DFT results

Au1 La1 Zn1 (Pnma) by r2SCAN => N(EF) including spin-orbit coupling 0.49 per eV per atom
PbFe2PaO8 (I-4m2) by r2SCAN+U => N(EF) including spin-orbit coupling 0.31 per eV per atom
Pt4 Sb1 Sr2 Zn3 (P-4m2) by r2SCAN => N(EF) including spin-orbit coupling 0.34 per eV per atom
Al1 Bi1 O6 Ta1 (P312) by r2SCAN => N(EF) including spin-orbit coupling 0.31 per eV per atom
B4 Pu1 Zr1 (P6/mmm) by r2SCAN => N(EF) including spin-orbit coupling 0.32 per eV per atom
Au3 Ca1 Sc2 (P4/mmm) by r2SCAN => N(EF) including spin-orbit coupling 0.54 per eV per atom
Ag2 Pt1 Sr8 (C2/m) by r2SCAN => N(EF) including spin-orbit coupling 0.73 per eV per atom
Br4 O1 Re1 Tl1 (C2/m) by r2SCAN+rVV10 => N(EF) including spin-orbit coupling 0.09 per eV per atom